DFT (r2SCAN) gives B in place of Ge at the interface of NiGe(212) on Ge(001) (1.55×10¹⁴ per cm²) (remark: the contact is strongly strained; an idealized interface; this method failed its lab check) an energy change on moving the impurity from the main interface site to a substitutional site in the germanium interior of 0.36 eV, a ΔE (substituting for Ge in Ge atomic layer 7, with respect to the main interfacial site) of 0.28 eV, a relative energy (Ge site in the 3rd Ge atomic layer vs. main interface site) of 0.10 eV, a ΔE (substituting for Ge in Ge atomic layer 2, relative to the main interface site) of 0.09 eV, a site energy w.r.t. the main interface site (substitutional, 1st Ge atomic layer) of 0.31 eV and a site energy when replacing germanium in the second atomic layer of NiGe, with the main interface site taken as zero of 0.00 eV.
r2SCAN+rVV10 with HSE06 band edges predicts that Pnma YCuS2(001) on Pnnm InS(010) has a band offset VBM(YCuS<sub>2</sub>) − VBM(InS) of -0.03 eV and a band offset CBM(YCuS<sub>2</sub>) − CBM(InS) of 0.73 eV.
r2SCAN with HSE06 band edges predicts that crystalline MoN on amorphous HfO2 (remark: a learned potential made the glass; doubtful) has a p-type barrier height of 4.062 eV.
DFT (r2SCAN) gives V2AlC on GaN(000-1) an interfacial energy per unit area (γ<sub>int</sub>) of 0.98 J m⁻².
r2SCAN with HSE06 band edges gives Hf5Si3 on Si(110), with segregated As (remark: this method failed its lab check) an n-type barrier height of 0.17 eV and a p-type barrier height of 0.95 eV.
DFT (r2SCAN) gives Pt2Si on InGaP2(110) an interfacial energy per unit area (γ<sub>int</sub>) of 0.68 J m⁻².
r2SCAN+rVV10 predicts that cubic MgPd (110) on top of InSe (0001) (P6<sub>3</sub>/mmc) (remark: this method failed a lab check: work of separation) has a work of separation (WoS) of 0.65 J m⁻².
r2SCAN+rVV10 predicts that rhombohedral RbErO<sub>2</sub> (10-11) on top of tetragonal CdGeAs<sub>2</sub> (110) has a work of separation (WoS) of 0.75 J m⁻², a shortest interatomic distance across the interface of 1.94 Å and an interface dipole Δ of -4.13 eV.
r2SCAN with HSE06's opening gives a-SiO<sub>2</sub>/largely crystalline HfO<sub>2</sub> with a layer of (Dy,Sn)O<sub>x</sub>, Dy:Sn = 75:25 (remark: a learned potential made the glass; 4f levels left out) a calculated band gap of the slab of 4.362 eV.
r2SCAN+rVV10 with HSE06 band edges predicts that Cmcm BaCu4S3(011) on P4mm BaTiO3(210) has a band offset VBM(BaCu<sub>4</sub>S<sub>3</sub>) − VBM(BaTiO<sub>3</sub>) of 2.63 eV and a band offset CBM(BaCu<sub>4</sub>S<sub>3</sub>) − CBM(BaTiO<sub>3</sub>) of 0.21 eV.
HSE06 + spin-orbit coupling gives the junction between In<sub>0.6875</sub>Ga<sub>0.3125</sub>Sb and In<sub>0.8125</sub>Ga<sub>0.1875</sub>Sb, coherently strained to (001)-oriented InSb (remark: a layer has next to no gap) a band offset CBM(In<sub>0.8125</sub>Ga<sub>0.1875</sub>Sb) − CBM(In<sub>0.6875</sub>Ga<sub>0.3125</sub>Sb) of 0.055 eV, a band offset VBM(In<sub>0.6875</sub>Ga<sub>0.3125</sub>Sb) − VBM(In<sub>0.8125</sub>Ga<sub>0.1875</sub>Sb) of 0.039 eV, a calculated band gap E<sub>g</sub> of In<sub>0.6875</sub>Ga<sub>0.3125</sub>Sb of -0.128 eV and a calculated band gap E<sub>g</sub> of In<sub>0.8125</sub>Ga<sub>0.1875</sub>Sb of -0.034 eV.
DFT (r2SCAN) predicts that a largely disordered AlPt electrode on amorphous HfO<sub>2</sub> (remark: a learned potential made the glass) has a work function of the separated electrode of 4.378 eV and a work of separation W<sub>sep</sub> without relaxation of 2.580 J m⁻².
DFT (r2SCAN) gives a film of NbIr on GaN (0001) an interfacial energy per unit area (γ<sub>int</sub>) of 0.50 J m⁻².
dielectric-dependent PBE0 predicts that the amorphous Hf<sub>0.5</sub>Mg<sub>0.5</sub>O<sub>0.91</sub>N<sub>0.39</sub>–GaN interface (remark: a learned potential made the glass) has a calculated insulator band gap of 4.357 eV.
DFT (r2SCAN) predicts that B substituting for Ga or In at the In<sub>0.5</sub>Ga<sub>0.5</sub>As/InP(001) interface (1.43 × 10¹⁴ atoms per square centimeter) has an impurity segregation energy (interface minus bulk InP) of -0.11 eV, an impurity segregation energy (interface minus bulk In<sub>0.5</sub>Ga<sub>0.5</sub>As) of -0.17 eV, an impurity energy difference (In<sub>0.5</sub>Ga<sub>0.5</sub>As bulk minus InP bulk) of 0.06 eV and a change in the band offsets of In<sub>0.5</sub>Ga<sub>0.5</sub>As relative to InP of 0.00 eV.
r2SCAN+rVV10 predicts that orthorhombic BaAg<sub>2</sub> (121) on top of cubic PbSe (100) (remark: this method failed a lab check: work of separation) has a work of separation (WoS) of 0.91 J m⁻².